Simulation summary

r2SCAN on r2SCAN+rVV10 geometries gives a free-standing (011) film of 8 cation layers cut from polar orthorhombic (Pca21) Hf0.5Zr0.5O2 (polar axis c, Hf and Zr in alternate planes, at +1.5% biaxial strain, bare) (remark: not checked against measurements; it may have no barrier to the lower form; only metastable) a vacuum level difference between the polar faces (positive minus negative) of -1.64 eV.